Calculated properties

hydrolysis of the Si-Si bond in SiF3-SiH2SiH3 (a cluster model of silicon) in aqueous solution, 3 further explicit waters, in pure water, associative path by ωB97M-V/C-PCM//B3LYP-D4 (remark: this method missed its lab check; the change with temperature is unreliable) -> log10 of the Eyring rate constant per bond (s⁻¹) in pure water at 80 °C -3.5, log10 of the Eyring rate constant per bond (s⁻¹) in pure water at 160 °C -1.9
non-crystalline HfAl2O5, reaction Al-O + H2 → Al-H + H-O of one molecule with one Al-O bond, at one 1.66 Å bond picked for a low transition state, with the attacked Al bonded to 4 O, and the leaving O to 2 Al at an angle of 139° to the bond by r2SCAN+rVV10 (remark: this method missed its lab check on reaction energies; a learned potential made the glass; other bonds change too; the search is unsure in glasses with a metal; the attacked bond doesn't fully break) -> Δ_rE relative to the infinitely separated molecule and glass, negative if exoergic 1.00 eV
hafnon (HfSiO4), vacancy–P defect pair (V_Hf–P_Si), charge -3, atom: P with 4 O at 1.50 to 1.58 Å, part of the defect by r2SCAN ΔSCF (remark: such values missed their lab check, which had only other elements) -> P 2p core-level shift with respect to P_Si in the +1 charge state -1.72 eV, initial-state contribution to the P 2p core-level shift relative to substitutional P on the Si site in charge state +1 -1.74 eV, final-state relaxation contribution to the P 2p BE shift (reference: P on the Si sublattice at charge +1) 0.02 eV
amorphous phase of In-Ga-Zn-O with 2:1:3 cation stoichiometry, Zn atom (bonded to 4 O; 3.82 Å from the defect) at an O vacancy holding one H (charge +1; as H on metal; the missing O was bonded to 3 In; nearest metals In at 2.1 Å, In at 2.2 Å, In at 2.6 Å, Ga at 2.7 Å and Ga at 3.2 Å) by HSE06 on r2SCAN geometries (remark: such values missed their lab check; a learned potential made the glass) -> ⁶⁷Zn quadrupolar coupling constant C_Q -17.6 MHz
clean Cu(111) surface, C atom (bonded to 3 C and As) of intact adsorbed AsH2(tBu), coverage 1.14 per nm² by RPBE ΔSCF on r2SCAN+rVV10 geometries (remark: its lab check passed, but had no case like this; the hole is probably overscreened in this small cell) -> C 1s BE (vs. E_F, one-point calibration to experiment) 285.13 eV
paraguanajuatite (Bi2Se3), H interstitial by r2SCAN+rVV10 with HSE06 band edges (remark: a lower state may be missing; this method missed its lab check) -> most positive stable charge 1 e, lowest stable defect charge state 0.00 e
monoclinic HfO2, W–Al defect pair (W_Hf–Al_Hf), charge -2, spin 3/2, about C1 symmetry, nucleus: O with 3 Hf at 2.07 to 2.12 Å, 2.8 Å from the atom with the most spin by DD-PBE0 on HSE06 geometries -> ¹⁷O A_iso -11.5 MHz, ¹⁷O anisotropic hfi parameter (A∥ − a)/2 -1.61 MHz, ¹⁷O C_Q 1.93 MHz, Voronoi spin population of the atom 0.051 electrons
SiH3SiHSiH3 adsorbed on (112)-oriented, Si-terminated tetragonal MoSi2 after prior adsorption of 8.1 Cl atoms/nm², 1.24 nm² cell by optB88-vdW//rev-vdW-DF2 (remark: the same calculation in rev-vdW-DF2 missed its lab check on clean surfaces; the surface itself rearranges; the layer rearranges into a higher form than its reference, and a lower one may exist; the layer has a lower arrangement that the search missed; may include a further rebuilding of the surface) -> ΔE_f [SiH4(g)/H2(g) reference] -0.48 eV, adsorption energy penalty vs. the clean surface (positive = weaker binding) 0.63 eV
(Li, P) co-doped layered hexagonal GaN with 12.5% Li and 12.5% P on the cation sites, layers held flat, stress-free, one quasi-random Ga36Li6P6N48 cell by LDA (remark: not checked against measurements) -> total energy relative to the wurtzite structure 338.4 meV per formula unit
an extra Ru atom in amorphous MgAl2O4, charge +1, mean over cells by r²SCAN (remark: a learned potential made the glass) -> QTAIM charge of Ru at the transition state of migration 0.47 e, total magnetic moment at the transition state of migration 3 μ_B, nearest-neighbour distance of Ru at the migration saddle point 1.98 angstrom, strain energy of the amorphous host at the migration saddle point 2.82 eV
2H-WSe2, P–O defect pair (P_Se–O_Se), 2H polytype, at the measured lattice, charge -1, C3v symmetry by HSE06 -> mean separation of the defect's oxygen atom from 3 neighbouring tungsten atoms 2.062 angstrom, mean separation of the defect's phosphorus atom from 3 neighbouring tungsten atoms 2.431 angstrom
monoclinic (P21/c) ZrO2 with Mg on 3.12% of the cation sites, compensating vacancies on 1.56% of the O sites and uncompensated vacancies on 3.12% of the O sites, stress-free, one quasi-random Zr31MgO61 cell by r2SCAN+rVV10 -> average effective coordination number of Mg 5.7, average bond distance of Mg to its bonded neighbors 2.112 angstrom, average effective coordination number of Zr 6.4, average bond distance of Zr to its bonded neighbors 2.136 angstrom, average effective coordination number of O 3.4, average bond distance of O to its bonded neighbors 2.137 angstrom
amorphous Ga-Zn oxide (Ga:Zn = 1:2), Zn atom (bonded to 4 O; 3.30 Å from the defect) at interstitial H (charge -1; as a hydroxyl; nearest metals Zn at 2.3 Å, Zn at 2.4 Å, Zn at 2.4 Å, Zn at 2.7 Å and Ga at 2.9 Å) by r²SCAN (remark: not checked against measurements; a learned potential made the glass; it may ionize in a larger cell; metals trap two of the electrons, and in HSE06 such forms are almost never as stable as charge +1; includes a lasting rearrangement of the glass; without the cell's charged background, about 0.2 eV higher per unit of positive charge; with the core hole its sign may differ) -> initial-state chemical shift of the Zn 1s binding energy from its mean in the defect-free film -0.36 eV, initial-state ΔBE(Zn 1s) vs. the same atom without the defect -0.01 eV
diffusion of the pair of substitutional Si and a vacancy on Ta sites along the (11-21) twin boundary in WC-type TaN by RPBE (remark: not checked against measurements; not relaxed in its magnetic state) -> segregation energy referenced to the identical defect in bulk TaN (negative values favor segregation) -2.62 eV
α-cristobalite SiO2(101) with 4.9 single silanols per nm², those unreacted O-H bonds that were held in place (5 per cell) around the step O-H* + SiH2I2 → O-SiH2I* + HI, 1.6 nm² cell by finite-field PBEsol (remark: not checked against measurements; the product may have lower forms; each bond is taken as a local mode) -> summed IR stretch intensity (after the step, E ⊥ surface) 36 km/mol
gaseous AlMe2(OiPr), name: isopropoxodimethylaluminium (DMAI) by G0W0@ωB97X-D3(BJ)//ωB97X-D3(BJ) -> E_B of occupied level 1 (numbered from the HOMO, degenerate levels grouped) 10.1 eV
perovskite cell of 8 BaZrO3 units with 2 of its zirconium atoms replaced by tin, one quasi-random cell, stress-free, space group Cmcm, pseudocubic axes a ≤ b ≤ c by LDA (remark: the same calculation in r2SCAN+rVV10 missed its lab check) -> soft phonon frequency for polarization along a 116 cm^-1, frequency of the soft mode polarized along b 116 cm^-1, wavenumber of the soft transverse optical phonon polarised along c 115 cm^-1, relative weight of the soft mode in the phonon part of the permittivity (E ∥ a) 0.26, soft-mode fraction of the ionic dielectric tensor component ε_ion,bb 0.26, soft-mode fraction of the ionic dielectric constant along c 0.24
amorphous In-Ga-Zn oxide (In:Ga:Zn = 10:1:1), O atom (bonded to 2 In and 1 Ga; 3.17 Å from the defect) at interstitial H (charge -1; as a hydroxyl; nearest metals In at 2.4 Å, In at 2.7 Å, In at 2.8 Å, Ga at 2.9 Å and In at 3.4 Å) by LAK on r2SCAN geometries (remark: such values missed their lab check; a learned potential made the glass; the structure isn't a minimum in HSE06; it may ionize in a larger cell; metals trap two of the electrons, and in HSE06 such forms are almost never as stable as charge +1; includes a lasting rearrangement of the glass) -> ¹⁷O C_Q 4.66 MHz
Re (space group P63/mmc), C migration by the interstitial mechanism by r2SCAN+rVV10 on rescaled r2SCAN geometries (remark: the same calculation in r2SCAN missed its lab check on diffusivities) -> activation barrier for 3D migration neglecting zero-point vibrational energy 2.93 eV, activation energy for three-dimensional migration including r2SCAN zero-point energy 2.89 eV
amorphous phase of In-Ga-Zn-O with 1:2:1 cation stoichiometry, In atom (bonded to 5 O at 2.00 to 2.39 Å), defect-free, quenched sample 5 by r²SCAN (remark: such values missed their lab check, which had only other elements; a learned potential made the glass; the sign means little, as η is near 1) -> ¹¹⁵In NQCC (C_Q) 409 MHz, η_Q 0.93
V_O containing one H in amorphous In_3Al_1Zn_2O_x, mean over sites by HSE06 (relaxed in HSE06) (remark: a learned potential made the glass; not checked against measurements; in r2SCAN it would probably ionise first at some sites) -> lowest elementary-step migration energy of metal-bound H to another metal, charge +1 1.35 eV, smallest single-jump barrier for metal-bonded H to form a hydroxyl group, charge state +1 1.00 eV
H-terminated 4H-SiC(0001) (one H per top Si) with 6.1 H per nm² replaced by I, removal of one surface atom as SiI(g), 0.98 nm² cell by HSE06//r2SCAN+rVV10 (remark: not checked against measurements; an upper bound; on the hexagonally stacked one of this polytype's two terraces) -> energy of removal at the most favourable site found, using surface ligands where any are needed 7.94 eV
aqueous cleavage of the Ge-Si bond of Ge(OH)2-Si on an edge of a ten-atom cage cut from silicon and capped with H, as on a (100) face, with Si elsewhere (a cluster model of SiGe) by water, 3 further explicit waters, in pure water, direct path with no adduct by ωB97M-V/C-PCM//B3LYP-D4 (remark: this method missed its lab check; no saddle was found, so a constrained structure stands in for it) -> TS1 Gibbs energy at 25 °C referenced to the separated reactants (germanium–oxygen bond formation, germanium–silicon bond cleavage and hydrogen transfer) 137.5 kJ mol⁻¹
one additional O atom incorporated in an amorphous Ta50C25N25 matrix, in one cell, at the most stable site, with nearby atoms Ta 1.99, Ta 2.01, Ta 2.21 Å away, without zero-point energy by PBEsol on rescaled r2SCAN geometries (remark: not checked against measurements; a most stable site has a host atom moved to another place, and a lower one may have been missed; a learned potential made the glass) -> incorporation energy per atom at the most stable site (triplet O2 gas reference) -4.19 eV